| Compound | Case | Theory | Remark | Adsorption energy (negative if bound) [eV] |
|---|---|---|---|---|
| N<sub>2</sub>O adsorbed at the bare (001) face of monoclinic HfO<sub>2</sub> | coverage 0.95 × 10¹⁴ cm⁻², molecular state | RPBE-D3//r²SCAN+rVV10 | the surface is metastable, as it has a lower form | 0.06 |